Simulation summary

orthorhombic AlHf<sub>2</sub>Si<sub>2</sub> [Immm, #71], V<sub>Si</sub><sup>0</sup>, 30-site supercell, all Δμ = 0 relative to the elemental phases by HSE06 (remark: doubtful: it includes the strain energy of another functional's geometry) → formation energy E<sub>f</sub> 1.28 eV
hexagonal Pd<sub>3</sub>Pt<sub>3</sub>Mo(0001) slab [P6<sub>3</sub>/m, #176], d<sub>slab</sub> = 6.7 Å by r2SCAN → average nearest-neighbour interatomic distance 2.700 Å, film thickness (nucleus to nucleus) 4.643 Å, separation of the closest pair of atoms 2.597 Å
TaIr [I41/amd], (101) surface, 10.6 Å film by LDA → work function Φ 5.16 eV
orthorhombic LiCNS(010) slab [Pnma, #62], d<sub>slab</sub> = 9.1 Å by N12-SX → calculated E<sub>g</sub>^dir 5.202 eV
CrB-type ScSi [Cmcm], Na substitutional on Sc, 1/14 substitution by MACE-MPA-0 (machine-learned potential) → substitution energy E<sub>sub</sub> 2.28 eV
vanadium(IV) selenide (VSe<sub>2</sub>), As<sub>Se</sub> in a sheet, 1 out of 24 by PBEsol (remark: doubtful: the moment doesn't fit the electron count, so bands are partly filled on this k-mesh) → calculated highest occupied to lowest unoccupied eigenvalue gap 0.000 eV
cubic AlZnCoRh [F-43m, #216], Zn<sub>Co</sub><sup>0</sup>, 32-site supercell, all Δμ = 0 relative to the elemental phases by HSE06 (remark: doubtful: it includes the strain energy of another functional's geometry) → formation energy E<sub>f</sub> -0.33 eV
stannite SnHgCu<sub>2</sub>Se<sub>4</sub>, Pd<sub>Sn</sub>, 1 out of 5 by mBEEF (remark: doubtful: it includes the strain energy of another functional's geometry) → substitution energy E<sub>sub</sub> 1.21 eV
rhombohedral CuCaF<sub>6</sub> [R-3, #148], H<sub>i</sub><sup>0</sup>, supercell of 32 atoms by r2SCAN+D3(BJ) → density of states within about 0.4 eV of the Fermi energy 0.225 states/eV per atom, degree of spin polarisation around E<sub>F</sub> 98.44 %, total spin moment per cell 5 μB, maximum atom-resolved spin moment 0.787 μB
trigonal Pd<sub>2</sub>TeSe<sub>6</sub> [P-31m, #162], Pb<sub>Pd</sub>, 1 out of 6 by r2SCAN → density of states within about 0.4 eV of the Fermi energy 0.402 states/eV per atom
tetragonal ULiN<sub>2</sub>(001) slab [I4<sub>1</sub>/amd, #141], d<sub>slab</sub> = 16.5 Å by HSE06 → maximum atom-resolved spin moment 0.886 μB
cubic NbTi(110) slab [Pm-3m, #221], d<sub>slab</sub> = 9.1 Å by HSE06 (remark: doubtful: it includes the strain energy of another functional's geometry) → surface energy per unit area 1.89 J/m2
trigonal Zn<sub>2</sub>AgAu<sub>2</sub>Sr(11-20) slab [P-3m1, #164], d<sub>slab</sub> = 6.7 Å by r2SCAN+D4 → surface energy per unit area 1.01 J/m2
tetragonal WTaGe<sub>2</sub>Si<sub>2</sub> [P4/mmm, #123] by HSE12s+SOC → density of states within about 0.2 eV of the Fermi energy 0.185 states/eV per atom
rhombohedral LuYO<sub>3</sub>(11-20) slab [R3c, #161], d<sub>slab</sub> = 11.4 Å by r2SCAN → surface energy per unit area 1.48 J/m2
trigonal Al<sub>4</sub>In<sub>3</sub>ScN<sub>8</sub> [P3m1, #156] by HSE06 → calculated maximum bandgap in the neighbourhood of the Fermi energy 1.897 eV, calculated highest occupied to lowest unoccupied eigenvalue gap 1.897 eV